Calculated properties

Calculations on Mo self-diffusion along the Σ17 (530)[001] symmetric tilt grain boundary in bcc Mo with DFT (PBEsol) (remark: the same calculation in r2SCAN missed its lab check) yield a diffusion barrier of the Mo vacancy along [001] of 1.07 eV, a diffusion barrier of the Mo vacancy along [3$\bar{5}$0] of 1.07 eV and a Mo self-interstitial migration energy along [001] of 0.75 eV.